Within PBE+D3(BJ), PtTe₂ (space group P3̄m1) (biaxially strained by -2% in the (101̄0) plane) is found to have a lowest optical phonon at the zone centre (negative if imaginary) of 103.3 cm⁻¹.

Within SevenNet-0 (machine-learned potential), TaNbSe₅ (space group I4mm) is found to have a lowest optical phonon at the zone centre (negative if imaginary) of -64.78 cm⁻¹.

GeSi4C4Sn (space group Imm2) was studied in GFN1-xTB (tight binding), where its volume equals 13.2 Å³ per atom.

Within PBE+D3, Zn3Al2Ge3N8 (space group Cmm2) (at 7.5 GPa) (remark: doubtful: so small a gap may close between the k-points) is found to have a computed band gap of 0.03 eV.